InGaZnO4 [P2/m, No. 10], substitutional P on the O site, Ga and Zn ordered in rows, charge -1, on the O site with 1 Zn at 1.98 Å and 3 In at 2.15 to 2.17 Å, atom: O with 2 Ga at 1.95 Å and 2 Zn at 2.00 to 2.07 Å, 4.2 Å from the defect by r²SCAN ΔSCF (remark: such values missed their lab check) → ΔEB(O 1s) relative to the same site in the perfect lattice -0.05 eV, O 1s XPS chemical shift vs. the mean of all oxygen sites in the defect-free crystal 0.21 eV, initial-state component of the oxygen 1s XPS chemical shift, referenced to the same crystallographic site in the defect-free host 0.00 eV, screening contribution to the O 1s binding-energy shift with respect to the corresponding site in the pristine crystal -0.05 eV